First-principles data

MACE-MPA-0 (machine-learned potential) gives tetragonal CoPt12Rh3 (P4/mmm) (remark: without LO-TO splitting) a highest phonon wavenumber at q = 0 (without LO–TO splitting) of 192 cm^-1.
DFT (PBEsol) predicts that tetragonal Mg2Co2Pb (P4/mbm) has a softest optical mode frequency at q = 0 (negative if unstable) of 39.37 cm^-1.
PET-OMat-S (machine-learned potential) gives rhombohedral Lu2SnSe (R-3m) a softest optical mode frequency at q = 0 (negative if unstable) of 80.09 cm^-1.
DFT (PBEsol) gives InSbF6 (C2/m) (-1.5% uniaxial strain along [100]) (remark: doubtful) an electron band mass of 0.57 mₑ.